We ran vdW-DF3-opt2 on 2H-MoTe2 and found that its total magnetic moment per atom is 0.00 μB per atom. When Ba6Y17InO32 (space group Pm) is calculated with r2SCAN+rVV10, the total magnetic moment per atom is 0.00 μB per atom. We ran r2SCAN+rVV10 on chalcopyrite MgSiAs2 (space group I-42d) and found that its total magnetic moment per atom is 0.00 μB per atom. We ran DFT (r2SCAN) on KTi2SbO6 (space group Pma2) and found that its total magnetic moment per atom is 0.00 μB per atom.